Calculated properties

compound; symmetry; system; functional; remark; result
Si; Fd-3m; Si-site Ti impurity at the Frank partial bounding an extrinsic stacking fault, Burgers vector 1/3⟨111⟩, line along ⟨110⟩, fault plane (111), core structure: 5/7 ring, with every atom fourfold, one defect per 15.4 Å of line; HSE06 on r²SCAN geometries; the same calculation in r2SCAN missed its lab check; defect–dislocation binding energy for q = 0, positive for attraction 1.84 eV
CH3N(CH)CH2(a) → CH3N(C)CH2(a) + H(a) on the Mo(110) facet; -; -; rev-vdW-DF2; -; "length of the breaking C-H bond in the transition state 1.66 Å; ν_imag of the transition state (magnitude, slab frozen) 838 cm⁻¹; q_Bader(ads) at the TS -1.18 e; E_ZPE(TS) − E_ZPE(IS) -0.12 eV"
indiffusion of atomic hydrogen at the aluminum/nickel-terminated NiAl(110) surface; -; θ_H = 1.4 atoms/nm², lowest surface minimum → lowest subsurface minimum ≤ 2.15 Å deep; r²SCAN+rVV10 on rescaled rev-vdW-DF2 geometries; not checked against measurements; overall barrier height excluding zero-point energy 1.40 eV
cubic BAs; F-43m; P-for-As substitution (PAs), neutral charge state; r2SCAN; -; isotropic on-site force constant of P 20.9 eV/Å²
amorphous phase of In-Ga-Zn-O with 4:1:1 cation stoichiometry; -; "O atom (neighbours Ga at 1.95 Å (which has 4 O), Zn at 1.99 Å (4 O), In at 2.22 Å (4 O), In at 2.27 Å (6 O); 2.79 Å from the defect) at an O vacancy (charge +1; the missing O was bonded to 4 In; nearest metals In at 1.8 Å, In at 2.1 Å, In at 2.2 Å, In at 2.6 Å and In at 3.6 Å)"; LAK on r²SCAN geometries; "a learned potential made the glass; this form is never the stable one in HSE06"; "s-channel spin population in the atom's projector augmented-wave sphere 0.007 electrons; spin-up minus spin-down p occupancy of the atom's PAW sphere 0.072 electrons"
hydroxylated α-cristobalite SiO2(101) (4.9 OH/nm², single silanols); -; etch step (*O)3Si(SH) + HF(g) + H2O(g) → (*O)3SiF + H2O(g) + H2S(g) (HF replacing SH, with H2O as the proton's relay), periodic slab with a lateral area of 1.63 nm²; r²SCAN+rVV10; this method missed its lab check on barriers; "barrier height ΔE‡ above the adsorbed pre-reaction complex 1.09 eV; transition-state energy minus the sum of the isolated reactant energies -0.19 eV; reverse activation energy relative to the adsorbed products 1.54 eV"
coincidence interface of RuAl(110) with Ti-terminated TiN(111); -; lattices matched 13:21 by surface cells, in-plane rotation 11.3°, TiN lattice strained to fit by 1.7% and -1.2%; r2SCAN; "this method missed its lab check; an idealized interface"; adhesion energy 4.70 J m⁻²
amorphous InGaZnO4 (cooled at 270 K/ps); -; "Ga atom (bonded to 4 O; 3.63 Å from the defect) at an O vacancy (charge +2; the missing O was bonded to 1 Ga and 2 Zn; nearest metals Ga at 2.0 Å, Ga at 3.0 Å, Zn at 3.0 Å, Zn at 3.0 Å and Ga at 3.1 Å)"; HSE06 on r²SCAN geometries; "such values missed their lab check; a learned potential made the glass; includes a lasting rearrangement of the glass"; ⁷¹Ga quadrupole coupling constant (C_Q) 13.2 MHz
monoclinic HfO2; P21/c; Ni-for-Hf substitution (NiHf), M_tot = 1 μ_B at q = +1, M_tot = 2 μ_B at q = 0; r2SCAN; "the same atoms are lower as another defect; the spin is unsure; a lower electronic state was found; such values missed their lab check"; "energy released on relaxing charge state +1 from the equilibrium geometry of charge state 0 to its own 0.76 eV; Huang–Rhys factor S for relaxation in charge state +1 from the geometry of charge state 0 16; effective phonon energy at charge +1, +1/0 configuration coordinate 37 meV; energy released on relaxing charge state 0 from the equilibrium geometry of charge state +1 to its own 0.92 eV; Huang–Rhys factor S for relaxation in charge state 0 from the geometry of charge state +1 21; effective phonon energy at charge 0, +1/0 configuration coordinate 36 meV"
InSb; -; S-for-Sb substitution (SSb); HSE06; "a further charge may be stable; this method missed its lab check"; "max. stable charge state q 1 e; lowest stable defect charge state 0.00 e"
polar orthorhombic HfO2 (space group 29) with a cation-site Si fraction of 6.25%; -; film orientation (111), biaxial strain +2%, alloy model: one Hf30Si2O64 SQS, domain state: single, tensor axes: 1 = long axis, 3 = P direction from the fluorite reference; LDA; not checked against measurements; "C11 254 GPa; C22 371 GPa; C33 372 GPa; C23 128 GPa; C13 67 GPa; C12 99 GPa"
O2(ads) on Ir(111) with an initial EtCp coverage of 1.2 per nm²; -; simulation cell of 1.61 nm² in the surface plane; rev-vdW-DF2; this method missed its lab check on clean surfaces; adsorption energy E_ads (negative = bound) -1.74 eV
NH3_ad on the rhodium (111) facet already bearing Cp ligands at a surface density of 1.9 nm⁻²; -; simulation cell of 1.57 nm² in the surface plane; r²SCAN+rVV10//rev-vdW-DF2; "the same calculation in rev-vdW-DF2 missed its lab check on clean surfaces; the slab's lower magnetic state isn't used"; adsorption energy E_ads (negative = bound) -1.00 eV
Cu(hfac)(vtms) adsorbed on Cu(111); -; hfac: hexafluoroacetylacetonate, vtms: vinyltrimethylsilane, SiC5H12; rev-vdW-DF2; -; "ZPE change on adsorption -0.04 eV; Bader net charge Q_ads -0.30 e; work-function difference between the surface with and without the adsorbate, one adsorbate per 1.41 nm² -0.18 eV; ω_max of the adsorbate (harmonic) 3129 cm⁻¹"
amorphous HfO2 film with TiN(001) top and bottom electrodes and 5.2 × 10¹⁴ cm⁻² of extra oxygen; -; "O atom (bonded to 1 Al at 1.90 Å, 1 Ti at 1.92 Å and 1 Hf at 2.09 Å; bonded to the added Al; 1.5 Å into the amorphous HfO2 from the electrode's outer plane) at Al on N's site (0.7 Å outside the electrode's outer plane) in a stack"; LAK ΔSCF on r²SCAN geometries; "atoms' shifts narrowly missed their lab check; one small model of the interface; the stack has a lower, rebuilt form; includes a wider rearrangement of the stack; atoms move off their sites; the shift's zero is unsure by a few tenths of an eV"; O 1s binding energy minus its average over sites 3 to 5.5 Å from the metal in amorphous HfO2 without the defect 0.17 eV
the aqueous oxidation of the Si-Si bond of SiHF2-SiH3 (a cluster model of silicon) by peracetic acid; -; 3 further explicit waters, etchant at 1 mol/L, multistep oxidation; LC-ωPBE-D3(BJ)/SMD//B3LYP-D4; this method missed its lab check; "Gibbs free energy of the reactant complex relative to the separated reactants at 25 °C 25.7 kJ/mol; ΔG(INT) vs. separated reactants (adduct, 25 °C) 30.7 kJ/mol; Gibbs energy of the second transition state relative to the separated reactants (2 Si-O bonds form, Si-Si breaks and O-O breaks, 25 °C) 75.3 kJ/mol; free energy of the product complex with respect to the isolated reactants at 25 °C -518.3 kJ/mol"